Task: estimate the r²SCAN result for Au₂P₄Sr [Fddd].
Answer: me* along a 0.24 m_e, electron effective mass along b 0.41 m_e and conduction-band effective mass along c 0.76 m_e

Q: What does r2SCAN+rVV10 give for BrCl₂Rb [R3̄m]?
A: The effective mass of electrons in the (001) plane is 5.2 m_e and the conduction-band effective mass along c is 0.52 m_e.

Task: estimate the r2SCAN+rVV10 result for Ag₂HoTe₄Y [Cmm2].
Answer: conduction-band effective mass along c 0.33 m_e, electron effective mass along b 0.61 m_e and me* along a 0.98 m_e

Task: estimate the r2SCAN+U result for LaMnO₆RbW [P2₁].
Answer: electron effective mass along b 1.1 m_e, me* along a 2.8 m_e and conduction-band effective mass along c 36 m_e